Computed values

According to r2SCAN, Mg<sub>2</sub>ZnSe<sub>2</sub>S in Cmc2<sub>1</sub>, no. 36 has a net moment of 0.00 μB/atom.
According to HSE06 with spin-orbit coupling where it matters, at 300 K, CuGa<sub>2</sub>AsSe<sub>2</sub> in I-4m2, no. 119 has a density-of-states mass of the holes in HSE06 of 0.49 mₑ.